Relaxed structures from a DFT study of interstitial H near the interface of HfSiO4 on Si(001)

They can include metastable forms and reference structures, such as a clean host or a free molecule. Learned potentials proposed many of the starting structures, and made any amorphous part.

A periodic cell (H5Hf19O88Si123, net moment 1 μB), relaxed in r2SCAN:
235
Lattice="10.8885 0 0 0 10.8885 0 -1.2979 0.0441 32.6726" pbc="T T T"
O 9.25 1.438 0.13
O 1.211 3.951 0.061
O 3.59 6.822 0.057
Si 4.824 5.781 0.444
Si 0.252 5.232 0.462
Si 5.632 10.254 0.451
Si 8.107 2.506 0.63
Si 7.436 8.658 0.63
Si 10.355 0.357 0.683
Si 2.553 7.934 0.723
Si 2.283 2.896 0.75
Si 9.326 4.19 1.734
Si 6.485 1.249 1.771
Si 6.452 6.882 1.8
Si 3.846 4.16 1.911
Si 3.844 9.539 1.854
Si 9.197 9.581 1.884
Si 1.045 1.421 2.044
Si 1.107 6.739 2.062
Si 7.89 5.498 3.097
Si 2.47 0.007 3.236
Si 5.196 2.696 3.161
Si 10.563 8.185 3.231
Si 7.862 0.036 3.286
Si 10.582 2.853 3.294
Si 5.127 8.161 3.289
Si 2.508 5.441 3.393
Si 6.567 4.097 4.512
Si 3.81 1.394 4.587
Si 9.228 1.435 4.615
Si 9.195 6.828 4.576
Si 1.086 9.536 4.582
Si 6.505 9.543 4.631
Si 1.082 4.111 4.693
Si 3.826 6.838 4.71
Si 10.619 0.044 5.933
Si 5.151 0.035 5.973
Si 2.448 2.721 5.994
Si 7.882 2.78 5.971
Si 5.221 5.44 5.958
Si 10.58 5.499 5.973
Si 2.428 8.209 6.003
Si 7.868 8.178 5.978
Si 6.521 1.403 7.32
Si 3.826 4.103 7.317
Si 1.057 6.846 7.338
Si 9.255 9.562 7.298
Si 1.081 1.368 7.356
Si 9.244 4.127 7.353
Si 6.536 6.81 7.365
Si 3.795 9.571 7.361
Si 2.439 0.028 8.736
Si 7.887 0.026 8.657
Si -0.28 2.752 8.702
Si 5.175 2.758 8.688
Si 2.447 5.476 8.656
Si 7.897 5.47 8.74
Si -0.288 8.213 8.685
Si 5.159 8.188 8.708
Si 9.22 1.381 10.043
Si 1.111 4.124 10.042
Si 3.83 1.41 10.058
Si 6.516 4.102 10.086
Si 3.776 6.825 10.06
Si 9.258 6.864 10.07
Si 1.071 9.535 10.077
Si 6.549 9.558 10.054
Si -0.312 0.015 11.386
Si 5.193 0.044 11.402
Si 7.855 2.709 11.433
Si 2.495 2.79 11.401
Si -0.246 5.5 11.386
Si 5.148 5.483 11.42
Si 2.428 8.175 11.444
Si 7.893 8.203 11.442
Si 1.103 1.386 12.645
Si 9.253 4.125 12.675
Si 3.837 9.565 12.735
Si 3.836 4.131 12.839
Si 1.076 6.818 12.842
Si 6.501 6.842 12.784
Si 9.24 9.575 12.821
Si 6.499 1.362 12.867
Si -0.232 2.762 13.924
Si 2.445 0.052 13.995
Si 7.863 5.411 14.035
Si 5.182 8.259 14.138
Si 5.16 2.753 14.243
Si 2.475 5.486 14.203
Si -0.311 8.194 14.176
Si 7.862 10.876 14.232
Si 9.33 1.471 15.324
Si 1.06 4.034 15.405
Si 9.093 6.833 15.427
Si 1.167 9.592 15.414
Si 3.666 1.382 15.502
Si 3.87 6.885 15.539
Si 6.618 4.083 15.567
Si 6.536 9.49 15.695
Si -0.496 5.301 16.546
Si -0.1 0.227 16.617
Si 5.636 5.883 16.691
Si 8.358 2.998 16.793
Si 2.763 8.539 16.786
Si 4.912 10.798 16.805
Si 2.029 2.463 16.864
Si 7.332 7.537 16.871
O 9.364 4.23 17.276
O 0.913 1.306 17.45
O 3.863 9.651 17.553
H 9.986 10.363 17.618
O 0.341 6.163 17.656
O 5.373 0.837 18.101
H 5.259 5.519 18.083
O 8.166 2.167 18.183
O 2.115 8.194 18.271
O 2.416 3.015 18.353
O 7.644 7.513 18.506
Hf 0.63 7.152 19.261
O 3.162 0.647 19.617
Si 4.794 1 19.589
O -0.286 0.377 19.807
H 7.705 4.047 19.774
O 9.95 8.52 19.774
Hf 3.228 9.391 19.812
Hf 8.903 1.557 19.909
Hf 1.547 2.068 19.889
O 9.821 5.849 19.983
O -0.17 3.195 20.132
O 4.161 7.713 20.111
O 5.112 2.438 20.245
O 7.554 0.285 20.254
O 4.351 5.025 20.264
O 1.952 6.204 20.304
O 1.316 9.181 20.343
O 8.289 3.672 20.444
Hf 8.257 7.293 20.351
O 5.216 10.528 20.442
Si -0.183 9.782 20.514
Si 9.796 4.397 20.714
Si 3.515 6.343 20.737
Si 4.227 3.597 21.014
O 2.686 3.146 21.052
O 7.612 8.959 21.279
Si 6.611 10.321 21.428
O 7.072 6.163 21.618
O 1.379 0.931 21.854
O 9.288 1.69 22.01
O 3.192 9.759 22.034
O -0.623 9.891 22.058
O 9.938 4.686 22.294
O 3.604 6.544 22.32
O 9.306 7.332 22.347
O 4.875 3.866 22.511
O 6.899 0.584 22.586
O 5.748 9.235 22.587
Si 2.667 0.288 22.682
O 3.818 1.363 22.904
Si 8.006 1.674 23.069
Si 9.652 6.009 23.225
Hf 7.356 7.988 23.198
Hf -0.165 0.386 23.299
O 7.347 3.124 23.313
Hf 6.522 5.035 23.335
Hf 4.11 8.196 23.288
O 5.736 6.96 23.869
O 2.069 7.984 23.997
O 8.24 5.884 24.052
O 1.849 10.889 24.073
Hf 4.536 2.676 24.213
O 0.051 6.141 24.165
O 8.914 1.003 24.281
O 7.84 9.159 24.634
Si 1.339 6.808 24.864
O -0.238 10.03 24.927
O 5.678 1.303 24.989
O 3.979 9.193 25.132
O 5.609 4.367 25.161
O 2.441 5.662 25.207
O 2.974 3.105 25.337
Hf 1.755 9.422 25.715
Hf 8.864 10.339 25.782
Si 2.511 4.392 26.214
O 0.944 7.677 26.172
Si 5.907 1.089 26.556
Si 4.529 9.248 26.665
O 7.452 0.7 26.891
O -1.05 1.179 26.922
O 1.051 4.294 26.936
O 5.646 8.135 27.035
O 5.078 10.706 27.049
Hf 5.697 4.409 27.227
O 1.206 10.642 27.177
O 5.59 2.478 27.281
O 3.579 4.611 27.442
O 8.982 9.175 27.372
O 3.15 9.096 27.481
O 7.62 4.696 27.729
Si 0.214 0.782 27.798
O 1.137 2.019 28.378
O 5.188 6.138 28.645
Si 5.803 7.644 28.602
Hf 8.412 1.103 28.665
Hf 0.597 4.097 28.786
O 9.567 3.196 28.88
Si 8.482 8.889 28.879
O 3.541 0.844 29.038
Si 8.644 4.589 28.982
O 7.391 7.677 28.963
O -0.928 5.601 29.054
O -0.582 0.299 29.159
O 7.845 10.266 29.433
O 5.251 3.804 29.527
Si 2.316 1.696 29.562
O 1.618 5.717 29.642
O 4.913 8.578 29.552
Hf 3.676 5.047 29.714
Hf 3.358 9.787 29.677
O 7.165 2.071 29.759
O -1.079 8.508 29.797
O 2.412 3.308 29.884
O 1.626 8.785 29.916
O 7.72 4.543 30.322
Si 6.544 3.392 30.423
Hf 0.177 7.019 30.41
O 1.583 0.671 30.591
Hf 0.196 10.106 30.734
O 3.977 5.386 31.593
O 3.859 10.264 31.56
O -0.951 6.103 31.72
H 6.558 8.3 31.93
O 6.109 3.181 31.953
O 0.405 8.432 32.049
O -1.044 10.805 32.028
H 1.69 2.24 32.328

A periodic cell (H5Hf19O88Si123, net moment 1 μB), relaxed in r2SCAN:
235
Lattice="10.8885 0 0 0 10.8885 0 -1.2979 0.0441 32.6726" pbc="T T T"
O 9.247 1.431 0.138
O 1.206 3.939 0.061
O 3.594 6.817 0.068
Si 0.254 5.228 0.449
Si 4.83 5.776 0.431
Si 5.632 10.249 0.442
Si 8.107 2.505 0.628
Si 7.435 8.652 0.618
Si 10.353 0.35 0.683
Si 2.282 2.886 0.742
Si 2.555 7.928 0.722
Si 9.331 4.186 1.726
Si 6.483 1.242 1.76
Si 6.454 6.876 1.789
Si 3.846 9.533 1.849
Si 3.847 4.152 1.896
Si 9.193 9.571 1.875
Si 1.044 1.415 2.039
Si 1.105 6.729 2.055
Si 5.191 2.686 3.145
Si 7.889 5.49 3.084
Si 10.558 8.174 3.217
Si 2.468 10.886 3.225
Si 7.857 0.026 3.272
Si 10.581 2.848 3.283
Si 5.126 8.152 3.275
Si 2.506 5.429 3.378
Si 6.562 4.087 4.492
Si 3.806 1.386 4.572
Si 9.225 1.425 4.594
Si 9.191 6.819 4.561
Si 1.08 9.525 4.564
Si 6.501 9.534 4.615
Si 1.08 4.103 4.679
Si 3.821 6.829 4.689
Si 10.611 0.032 5.911
Si 7.876 2.768 5.947
Si 5.213 5.429 5.935
Si 5.145 0.023 5.955
Si 2.441 2.709 5.977
Si 10.574 5.488 5.955
Si 2.422 8.196 5.98
Si 7.861 8.168 5.961
Si 1.07 1.355 7.332
Si 6.517 1.391 7.296
Si 3.818 4.094 7.294
Si 9.236 4.112 7.328
Si 1.051 6.835 7.316
Si 6.523 6.799 7.34
Si 3.786 9.559 7.337
Si 9.248 9.553 7.277
Si 7.88 0.015 8.639
Si 2.437 5.463 8.636
Si 2.427 0.014 8.711
Si -0.292 2.735 8.68
Si 5.169 2.746 8.66
Si 7.882 5.453 8.709
Si -0.297 8.201 8.662
Si 5.147 8.176 8.686
Si 3.821 1.399 10.022
Si 9.209 1.369 10.029
Si 1.095 4.108 10.016
Si 3.766 6.812 10.039
Si 9.241 6.846 10.031
Si 6.537 9.546 10.029
Si 6.505 4.086 10.062
Si 1.058 9.524 10.053
Si 5.178 0.037 11.377
Si 7.842 2.699 11.424
Si 2.487 2.775 11.374
Si -0.277 5.479 11.357
Si 5.136 5.464 11.402
Si 2.412 8.16 11.426
Si 7.881 8.181 11.413
Si -0.324 10.886 11.376
Si 1.103 1.372 12.623
Si 9.232 4.117 12.674
Si 3.826 9.552 12.708
Si 3.819 4.117 12.817
Si 1.04 6.8 12.803
Si 6.496 6.817 12.76
Si 9.224 9.546 12.797
Si 6.476 1.352 12.851
Si -0.232 2.748 13.921
Si 2.439 0.032 14.001
Si 7.842 5.404 14.07
Si 5.172 8.232 14.126
Si 5.131 2.744 14.245
Si 2.438 5.467 14.174
Si -0.334 8.162 14.171
Si 7.838 10.847 14.208
Si 9.332 1.413 15.277
Si 1.048 4.032 15.41
Si 1.147 9.556 15.396
Si 3.657 1.373 15.508
Si 9.076 6.828 15.466
Si 3.771 6.928 15.456
Si 6.611 4.031 15.582
Si 6.498 9.477 15.681
Si -0.125 0.18 16.608
Si -0.5 5.291 16.585
Si 8.378 2.923 16.774
Si 2.729 8.528 16.824
Si 4.891 10.786 16.826
Si 2.005 2.442 16.885
Si 7.324 7.586 16.945
O 9.37 4.17 17.228
Si 6.019 5.603 17.216
O 0.894 1.27 17.366
O 3.843 9.636 17.528
H 9.984 10.324 17.628
H 4.622 5.687 17.703
O 0.324 6.152 17.688
O 5.361 0.812 18.11
O 8.214 2.024 18.096
O 2.075 8.191 18.283
O 2.369 2.982 18.366
H 6.793 5.103 18.404
O 7.665 7.745 18.542
Hf 0.59 7.158 19.315
O 3.159 0.652 19.622
Si 4.791 1.004 19.608
O -0.302 0.458 19.846
O 9.945 8.564 19.799
Hf 3.213 9.424 19.898
Hf 8.843 1.725 19.956
Hf 1.52 2.107 19.988
O 9.797 5.893 20.008
O 4.163 7.734 20.088
O 5.101 2.454 20.225
O -0.112 3.274 20.151
O 4.345 5.052 20.25
O 7.51 0.398 20.311
O 1.952 6.252 20.335
O 1.296 9.235 20.343
Hf 8.254 7.323 20.382
O 8.322 3.633 20.455
Si -0.205 9.853 20.521
O 5.208 10.543 20.479
Si 9.707 4.395 20.723
Si 3.525 6.373 20.738
Si 4.254 3.626 21.007
O 2.712 3.178 21.092
O 7.624 9.014 21.309
Si 6.627 10.376 21.456
O 7.049 6.247 21.665
O 1.396 0.96 21.895
O 9.343 1.665 22.11
O 3.18 9.768 22.06
O -0.6 9.911 22.083
O 9.954 4.741 22.298
O 3.634 6.577 22.319
O 9.303 7.373 22.363
O 4.914 3.886 22.5
O 5.742 9.254 22.616
Si 2.676 0.303 22.72
O 6.916 0.589 22.664
O 3.845 1.36 22.921
Si 8.03 1.683 23.127
Si 9.665 6.042 23.23
Hf 7.354 8.015 23.215
Hf -0.172 0.409 23.323
Hf 6.557 5.052 23.329
Hf 4.137 8.198 23.332
O 7.353 3.128 23.373
O 5.741 6.975 23.914
O 2.086 7.999 24.024
O 8.253 5.911 24.065
O 1.862 10.909 24.109
Hf 4.581 2.69 24.201
O 0.051 6.183 24.189
O 8.913 1.009 24.358
O 7.841 9.157 24.678
Si 1.35 6.823 24.885
O 5.687 1.315 25.02
O -0.225 10.033 24.963
O 5.626 4.391 25.169
O 2.451 5.671 25.216
O 3.979 9.218 25.17
O 3.016 3.118 25.328
Hf 1.751 9.439 25.729
Hf 8.872 10.337 25.805
Si 2.533 4.393 26.208
O 0.97 7.684 26.204
Si 5.918 1.106 26.584
Si 4.539 9.275 26.694
O 7.454 0.692 26.926
O 1.073 4.281 26.933
O -1.045 1.186 26.956
O 5.665 8.172 27.067
O 5.069 10.738 27.085
Hf 5.718 4.43 27.212
O 1.214 10.633 27.226
O 5.627 2.502 27.308
O 3.593 4.614 27.448
O 8.99 9.183 27.41
O 3.171 9.104 27.528
O 7.635 4.72 27.737
Si 0.219 0.782 27.825
O 1.143 2.021 28.399
O 5.196 6.15 28.643
Si 5.81 7.657 28.624
Hf 8.416 1.105 28.685
Hf 0.608 4.1 28.781
O 9.577 3.213 28.892
Si 8.482 8.898 28.909
Si 8.655 4.606 28.988
O 7.394 7.683 29.001
O 3.55 0.851 29.063
O -0.914 5.617 29.057
O -0.58 0.308 29.189
O 5.259 3.815 29.546
O 7.848 10.273 29.472
Si 2.322 1.702 29.58
O 1.628 5.722 29.638
O 4.917 8.572 29.591
Hf 3.688 5.051 29.697
Hf 3.356 9.782 29.663
O 7.181 2.082 29.788
O -1.076 8.514 29.823
O 2.418 3.315 29.896
O 1.624 8.776 29.927
O 7.731 4.559 30.332
Si 6.556 3.408 30.431
Hf 0.186 7.021 30.397
O 1.588 0.674 30.609
Hf 0.205 10.105 30.742
O 3.985 5.393 31.587
O 3.854 10.264 31.563
O -0.943 6.103 31.719
H 6.561 8.29 31.921
O 6.117 3.199 31.964
O -1.038 10.797 32.042
O 0.407 8.43 32.06
H 1.688 2.226 32.325

A periodic cell (H5Hf19O88Si123, net moment 1 μB), relaxed in r2SCAN:
235
Lattice="10.8885 0 0 0 10.8885 0 -1.2979 0.0441 32.6726" pbc="T T T"
O 9.244 1.433 0.139
O 1.204 3.943 0.067
O 3.588 6.819 0.068
Si 4.823 5.778 0.441
Si 0.25 5.23 0.46
Si 5.627 10.251 0.451
Si 8.103 2.505 0.633
Si 7.431 8.654 0.629
Si 10.35 0.352 0.689
Si 2.55 7.931 0.727
Si 2.278 2.89 0.752
Si 9.325 4.186 1.736
Si 6.48 1.244 1.77
Si 6.449 6.878 1.799
Si 3.843 4.155 1.909
Si 3.841 9.534 1.858
Si 9.19 9.575 1.885
Si 1.04 1.416 2.047
Si 1.103 6.733 2.064
Si 7.886 5.493 3.096
Si 5.189 2.69 3.158
Si 10.557 8.178 3.229
Si 2.465 10.889 3.236
Si 7.855 0.03 3.285
Si 10.577 2.849 3.294
Si 5.122 8.155 3.288
Si 2.504 5.434 3.391
Si 6.561 4.09 4.508
Si 3.805 1.389 4.585
Si 9.223 1.429 4.61
Si 9.189 6.822 4.574
Si 1.079 9.529 4.579
Si 6.499 9.537 4.629
Si 1.077 4.105 4.692
Si 3.82 6.831 4.707
Si 10.611 0.036 5.928
Si 5.143 0.028 5.97
Si 2.441 2.713 5.992
Si 7.875 2.772 5.965
Si 5.215 5.432 5.953
Si 10.573 5.492 5.971
Si 2.421 8.2 5.998
Si 7.861 8.171 5.976
Si 6.516 1.395 7.314
Si 3.819 4.096 7.312
Si 9.236 4.119 7.347
Si 1.05 6.839 7.334
Si 9.248 9.555 7.293
Si 1.073 1.359 7.35
Si 6.527 6.802 7.361
Si 3.787 9.563 7.356
Si 2.43 0.019 8.73
Si 7.878 0.015 8.653
Si -0.289 2.743 8.695
Si 5.169 2.749 8.681
Si 2.44 5.468 8.651
Si 7.888 5.46 8.735
Si -0.295 8.207 8.68
Si 5.149 8.179 8.703
Si 3.824 1.4 10.047
Si 9.211 1.371 10.035
Si 1.102 4.114 10.033
Si 6.538 9.547 10.049
Si 6.504 4.094 10.082
Si 3.767 6.817 10.057
Si 9.249 6.856 10.06
Si 1.063 9.526 10.073
Si 5.179 0.031 11.394
Si 7.843 2.696 11.423
Si 2.49 2.78 11.389
Si -0.254 5.493 11.373
Si 5.137 5.474 11.42
Si 2.419 8.166 11.443
Si 7.881 8.188 11.434
Si -0.321 10.896 11.38
Si 1.109 1.371 12.632
Si 9.243 4.117 12.654
Si 3.828 9.555 12.735
Si 3.819 4.122 12.835
Si 1.063 6.805 12.835
Si 6.487 6.835 12.783
Si 9.228 9.563 12.806
Si 6.483 1.351 12.855
Si -0.226 2.764 13.888
Si 2.434 0.038 13.998
Si 7.857 5.394 14.022
Si 5.171 8.249 14.14
Si 5.136 2.732 14.229
Si 2.461 5.481 14.205
Si -0.319 8.187 14.161
Si 7.838 10.856 14.213
Si 9.355 1.436 15.255
Si 1.06 3.999 15.403
Si 9.057 6.845 15.407
Si 1.154 9.571 15.411
Si 3.655 1.37 15.504
Si 6.58 4.084 15.544
Si 3.855 6.881 15.544
Si 6.521 9.482 15.698
Si -0.43 5.385 16.477
Si -0.118 0.203 16.608
Si 8.267 2.872 16.7
Si 5.614 5.874 16.701
Si 2.745 8.531 16.804
Si 4.898 10.79 16.813
Si 2.021 2.433 16.881
Si 7.309 7.532 16.88
O 9.34 4.238 17.291
O 0.895 1.283 17.405
O 3.847 9.645 17.54
H 9.956 10.359 17.61
O 0.328 6.184 17.657
O 5.365 0.825 18.1
O 8.196 2.072 18.085
H 5.239 5.486 18.084
H 9.036 4.53 18.172
O 2.091 8.189 18.276
O 2.395 2.99 18.358
O 7.646 7.494 18.498
Hf 0.6 7.18 19.3
O 3.157 0.646 19.614
Si 4.79 1.002 19.594
O -0.325 0.44 19.828
O 9.918 8.55 19.775
Hf 8.844 1.699 19.945
Hf 3.206 9.412 19.857
Hf 1.533 2.09 19.953
O 9.811 5.859 19.972
O -0.096 3.262 20.146
O 4.154 7.73 20.101
O 5.1 2.446 20.23
O 7.51 0.381 20.285
O 4.332 5.045 20.255
O 1.939 6.252 20.329
O 1.275 9.217 20.32
O 8.348 3.657 20.363
Hf 8.239 7.288 20.368
Si -0.226 9.836 20.503
O 5.203 10.534 20.457
Si 9.735 4.38 20.733
Si 3.513 6.366 20.741
Si 4.244 3.614 21.006
O 2.705 3.16 21.082
O 7.596 8.988 21.265
Si 6.614 10.36 21.435
O 7.044 6.22 21.655
O 1.383 0.944 21.872
O 3.17 9.759 22.038
O 9.323 1.671 22.072
O -0.625 9.901 22.064
O 9.945 4.726 22.303
O 3.616 6.564 22.323
O 9.296 7.353 22.339
O 4.898 3.877 22.502
O 6.911 0.582 22.634
O 5.737 9.253 22.602
Si 2.664 0.292 22.7
O 3.829 1.352 22.916
Si 8.019 1.679 23.104
Si 9.653 6.037 23.228
Hf 7.341 8.008 23.196
Hf -0.178 0.394 23.308
O 7.357 3.131 23.34
Hf 6.54 5.043 23.336
Hf 4.12 8.2 23.315
O 5.732 6.976 23.897
O 2.075 7.995 24.013
O 8.242 5.91 24.059
O 1.849 10.897 24.089
Hf 4.549 2.686 24.201
O 0.041 6.181 24.18
O 8.911 1.006 24.329
O 7.843 9.155 24.65
Si 1.341 6.821 24.878
O -0.236 10.029 24.946
O 5.684 1.325 25.004
O 5.614 4.382 25.164
O 2.438 5.666 25.211
O 3.973 9.209 25.156
O 2.99 3.113 25.332
Hf 1.748 9.435 25.724
Hf 8.864 10.334 25.794
Si 2.517 4.394 26.212
O 0.96 7.684 26.195
Si 5.91 1.106 26.569
Si 4.529 9.27 26.684
O 7.447 0.691 26.91
O -1.054 1.182 26.944
O 1.058 4.287 26.937
O 5.655 8.167 27.058
O 5.06 10.736 27.06
Hf 5.704 4.425 27.219
O 1.204 10.639 27.205
O 5.614 2.496 27.3
O 3.582 4.613 27.445
O 8.981 9.177 27.394
O 3.158 9.106 27.514
O 7.623 4.715 27.735
Si 0.21 0.783 27.816
O 1.134 2.021 28.393
O 5.185 6.149 28.643
Si 5.802 7.655 28.617
Hf 8.408 1.103 28.676
Hf 0.598 4.1 28.786
O 9.567 3.207 28.886
Si 8.477 8.893 28.897
Si 8.645 4.601 28.987
O 7.387 7.68 28.988
O 3.541 0.848 29.057
O -0.925 5.612 29.059
O -0.588 0.304 29.178
O 5.252 3.814 29.541
O 7.841 10.269 29.455
Si 2.314 1.7 29.575
O 1.619 5.721 29.643
O 4.91 8.576 29.579
Hf 3.678 5.05 29.707
Hf 3.351 9.784 29.674
O 7.169 2.077 29.777
O -1.083 8.512 29.815
O 2.41 3.312 29.893
O 1.619 8.781 29.926
O 7.722 4.553 30.33
Si 6.546 3.401 30.43
Hf 0.178 7.021 30.407
O 1.579 0.674 30.604
Hf 0.195 10.106 30.742
O 3.976 5.39 31.593
O 3.849 10.264 31.568
O -0.949 6.102 31.724
H 6.556 8.294 31.932
O 6.11 3.19 31.962
O -1.046 10.799 32.041
O 0.403 8.431 32.059
H 1.685 2.231 32.333

A periodic cell (H5Hf19O88Si123, charge -1), relaxed in r2SCAN:
235
Lattice="10.8885 0 0 0 10.8885 0 -1.2979 0.0441 32.6726" pbc="T T T"
O 9.245 1.437 0.137
O 1.201 3.946 0.062
O 3.587 6.823 0.062
Si 4.824 5.781 0.426
Si 5.623 10.253 0.435
Si 0.247 5.234 0.45
Si 8.104 2.509 0.629
Si 7.43 8.659 0.619
Si 10.35 0.354 0.683
Si 2.278 2.894 0.745
Si 2.548 7.934 0.719
Si 9.324 4.192 1.728
Si 6.476 1.248 1.758
Si 6.447 6.882 1.787
Si 3.839 9.54 1.846
Si 3.843 4.162 1.898
Si 9.187 9.579 1.877
Si 1.039 1.421 2.04
Si 1.099 6.737 2.054
Si 5.187 2.695 3.147
Si 7.883 5.499 3.086
Si 2.463 0.006 3.227
Si 10.554 8.182 3.22
Si 7.85 0.035 3.274
Si 10.576 2.855 3.285
Si 5.12 8.16 3.275
Si 2.501 5.439 3.38
Si 6.556 4.097 4.497
Si 3.802 1.395 4.575
Si 9.218 1.435 4.598
Si 9.186 6.828 4.565
Si 1.075 9.535 4.569
Si 6.495 9.543 4.617
Si 1.075 4.112 4.682
Si 3.815 6.839 4.693
Si 10.606 0.043 5.917
Si 5.208 5.44 5.94
Si 5.14 0.033 5.96
Si 2.437 2.72 5.982
Si 7.872 2.778 5.953
Si 10.571 5.498 5.96
Si 2.417 8.207 5.988
Si 7.856 8.179 5.965
Si 1.066 1.367 7.339
Si 6.511 1.402 7.302
Si 3.813 4.106 7.301
Si 9.232 4.124 7.335
Si 1.046 6.846 7.324
Si 6.519 6.811 7.345
Si 3.782 9.571 7.346
Si 9.243 9.564 7.283
Si 7.874 0.026 8.647
Si 2.434 5.475 8.646
Si 2.423 0.029 8.72
Si -0.294 2.75 8.69
Si 5.164 2.758 8.668
Si 7.88 5.468 8.716
Si -0.302 8.213 8.67
Si 5.143 8.187 8.695
Si 3.817 1.415 10.035
Si 9.205 1.381 10.035
Si 1.091 4.124 10.03
Si 9.237 6.859 10.043
Si 6.532 9.558 10.041
Si 6.502 4.103 10.067
Si 3.763 6.824 10.051
Si 1.055 9.535 10.061
Si 5.169 0.046 11.388
Si 7.84 2.717 11.429
Si 2.489 2.797 11.392
Si -0.273 5.503 11.373
Si 5.137 5.477 11.414
Si 2.406 8.175 11.438
Si 7.873 8.191 11.428
Si -0.328 10.898 11.382
Si 1.099 1.385 12.627
Si 9.231 4.136 12.681
Si 3.829 9.555 12.726
Si 3.811 4.149 12.841
Si 1.052 6.809 12.827
Si 6.479 6.84 12.783
Si 9.221 9.557 12.807
Si 6.471 1.371 12.851
Si -0.226 2.77 13.923
Si 2.428 0.037 14.005
Si 7.832 5.416 14.079
Si 2.495 5.551 14.216
Si -0.332 8.176 14.183
Si 5.123 8.22 14.159
Si 7.837 10.871 14.204
Si 5.137 2.766 14.251
Si 9.335 1.433 15.275
Si 1.076 4.071 15.382
Si 1.162 9.554 15.424
Si 3.649 1.385 15.503
Si 9.062 6.843 15.474
Si 6.607 4.052 15.606
Si 3.962 6.796 15.618
Si 6.492 9.502 15.66
Si -0.118 0.197 16.604
Si -0.492 5.296 16.562
Si 8.377 2.943 16.766
Si 2.776 8.47 16.779
Si 4.884 10.793 16.815
Si 2.002 2.471 16.871
Si 7.285 7.61 16.926
Si 5.904 5.658 17.143
O 9.421 4.148 17.215
O 0.889 1.3 17.38
O 3.849 9.634 17.535
H 9.977 10.357 17.623
O 0.33 6.154 17.674
H 4.729 5.348 17.984
O 5.35 0.827 18.1
O 8.218 2.03 18.087
H 6.976 5.255 18.201
O 2.103 8.174 18.266
O 2.373 3.001 18.359
O 7.641 7.803 18.521
Hf 0.593 7.166 19.287
O 3.146 0.648 19.612
Si 4.777 1.004 19.596
O -0.31 0.457 19.836
O 9.937 8.555 19.782
Hf 3.206 9.406 19.813
Hf 8.835 1.729 19.936
Hf 1.503 2.094 19.942
O 9.784 5.89 19.983
O -0.128 3.265 20.127
O 4.147 7.729 20.124
O 5.084 2.447 20.231
O 7.509 0.394 20.296
O 4.315 5.049 20.277
O 1.924 6.252 20.344
Hf 8.235 7.311 20.327
O 1.292 9.242 20.303
O 8.312 3.628 20.462
Si -0.211 9.847 20.497
O 5.201 10.537 20.456
Si 9.7 4.394 20.7
Si 3.494 6.367 20.756
Si 4.223 3.611 21.004
O 2.685 3.155 21.08
O 7.609 9 21.28
Si 6.62 10.368 21.427
O 7.034 6.24 21.65
O 1.378 0.955 21.883
O 3.168 9.761 22.043
O 9.335 1.658 22.108
O -0.602 9.898 22.063
O 9.961 4.74 22.274
O 3.595 6.564 22.34
O 9.286 7.367 22.346
O 4.889 3.875 22.498
O 6.905 0.574 22.645
O 5.734 9.248 22.597
Si 2.66 0.291 22.697
O 3.827 1.351 22.922
Si 8.012 1.673 23.112
Si 9.653 6.036 23.207
Hf 7.34 8.005 23.178
Hf -0.186 0.404 23.296
Hf 6.542 5.055 23.296
Hf 4.116 8.208 23.299
O 7.323 3.111 23.363
O 5.729 6.968 23.887
O 8.244 5.886 24.043
O 2.062 8.002 24.016
O 1.848 10.9 24.092
Hf 4.578 2.678 24.185
O 0.035 6.179 24.178
O 8.89 0.996 24.349
O 7.838 9.13 24.663
Si 1.331 6.822 24.874
O 5.684 1.305 25.013
O -0.238 10.028 24.952
O 5.619 4.387 25.166
O 2.435 5.672 25.212
O 3.965 9.206 25.159
O 3.014 3.118 25.321
Hf 1.731 9.437 25.704
Hf 8.855 10.323 25.78
Si 2.529 4.392 26.197
O 0.953 7.683 26.195
Si 5.908 1.098 26.575
Si 4.523 9.268 26.682
O 7.441 0.675 26.921
O -1.056 1.184 26.949
O 1.07 4.274 26.928
O 5.656 8.171 27.061
O 5.049 10.734 27.074
Hf 5.711 4.423 27.191
O 1.212 10.636 27.211
O 5.625 2.494 27.305
O 3.588 4.612 27.44
O 8.984 9.182 27.402
O 3.163 9.094 27.527
O 7.629 4.716 27.727
Si 0.21 0.777 27.811
O 1.131 2.016 28.395
O 5.192 6.145 28.637
Si 5.804 7.652 28.615
Hf 8.409 1.096 28.671
Hf 0.602 4.097 28.773
O 9.571 3.21 28.883
Si 8.477 8.895 28.898
Si 8.647 4.602 28.978
O 7.388 7.68 28.991
O 3.535 0.845 29.061
O -0.922 5.614 29.051
O -0.586 0.298 29.177
O 5.249 3.806 29.549
O 7.843 10.268 29.468
Si 2.308 1.698 29.577
O 1.621 5.72 29.633
O 4.913 8.565 29.588
Hf 3.685 5.047 29.688
Hf 3.351 9.773 29.651
O 7.179 2.077 29.781
O -1.084 8.509 29.817
O 2.409 3.312 29.889
O 1.616 8.777 29.923
O 7.724 4.556 30.322
Si 6.551 3.402 30.425
Hf 0.179 7.019 30.392
O 1.571 0.679 30.612
Hf 0.196 10.105 30.738
O 3.975 5.396 31.58
O 3.847 10.262 31.555
O -0.95 6.104 31.715
H 6.557 8.299 31.922
O 6.117 3.198 31.96
O -1.047 10.797 32.039
O 0.4 8.431 32.054
H 1.685 2.236 32.327
